| crystal | symmetry | method | total magnetic moment per atom [μB/atom] |
|---|---|---|---|
| Mg2P2Se6 | P2, #3 | r2SCAN+rVV10 | 0.00 |